Simulation summary

SiO₂ (amorphous, OH-terminated, rearranged) with Cl substituted for OH at an areal density of 4.1 nm⁻² (1.45 nm² cell) was studied in HSE06//r2SCAN+rVV10 (remark: a rebuilt layer, which a real surface needn't reach; one patch of a glass that a learned potential made), where its VBM of the upper half of the slab vs. vacuum equals -9.25 eV and its lowest unoccupied state in the upper half of the slab, referenced to the vacuum level equals -1.60 eV.

initially bare rutile TiO2(110), after adsorbing 7.8 HBr per nm² (1.15 nm² cell) was studied in r2SCAN+rVV10 (remark: sensitive to the slab's thickness), where its VBM of the upper half of the slab vs. vacuum equals -7.56 eV and its lowest unoccupied state in the upper half of the slab, referenced to the vacuum level equals -6.17 eV.

Within HSE06//r2SCAN+rVV10, initially bare amorphous Al2O3, after adsorbing 7.2 HCl per nm² (1.11 nm² cell) (remark: a rebuilt layer, which a real surface needn't reach; one patch of a glass that a learned potential made) is found to have a VBM of the upper half of the slab vs. vacuum of -9.21 eV and a lowest unoccupied state in the upper half of the slab, referenced to the vacuum level of -3.75 eV.